MACE-MPA-0 (machine-learned potential) gives rhombohedral Ag<sub>6</sub>AsPS<sub>6</sub> in R3 (remark: doubtful: it relaxed to a cell whose proportions differ from the given one's by over 8%) a polycrystalline shear wave velocity of 1.325 km s⁻¹ and a Debye temperature Θ<sub>D</sub> from the average sound velocity of 157.8 K. MACE-MPA-0 (machine-learned potential) gives Nb6Zr2VCr3 in Cmmm a polycrystalline shear wave velocity of 1.478 km s⁻¹ and a Debye temperature Θ<sub>D</sub> from the average sound velocity of 195.1 K.